First-principles data

When a (100)-oriented ordered CdS0.2Se0.8 surface (space group Imm2) (8.7 Å thick film) is calculated with PBE, the computed band gap is 1.4 eV.